Q: What does DD-PBE0 give for Cl_O in a-InGaZnO₄ (cooling rate 270 K/ps) (original O-site coordination: 1 Ga + 2 In at 1.82, 2.14 and 2.32 Å, respectively) (remark: a learned potential made the glass; not checked against measurements; one site in one model; includes a lasting rearrangement of the glass)?
A: The reaction energy of filling the O vacancy (negative if favourable) (from ½Cl2, charge 0 when empty and +1 when filled, Fermi level at the conduction band minimum) is -1.32 eV and the reaction energy of filling the O vacancy (negative if favourable) (from ½Cl2, charge +2 when empty and +1 when filled, Fermi level at the conduction band minimum) is -2.04 eV.